DFT results

Q: What does PET-OMat-S (machine-learned potential) give for InAlCoMn (space group #74)?
A: The atomic volume is 14.4 Å^3/atom.